Os2VAl(110) surface (No. 225) / DFT-r2SCAN / work function φ 4.87 eV
Ta9N4(10-11) surface (No. 166) / DFT-r2SCAN / work function φ 4.22 eV
Ta2CN(100) surface (No. 141) / DFT-r2SCAN / work function φ 3.41 eV
Mg2CoGa (P63/mmc), (0001) surface / r²SCAN+rVV10 / work function φ 3.19 eV
TiRhSi (Pnma), (012) surface / DFT-r2SCAN / work function φ 4.16 eV
Hf3GeB4(0001) surface (No. 187) / DFT-PBEsol / work function φ 5.05 eV
Sc6Ta2C7(100) surface (No. 212) / DFT-r2SCAN / work function φ 3.86 eV
Mo3Zn2N(110) surface (No. 213) / DFT-r2SCAN / work function φ 4.40 eV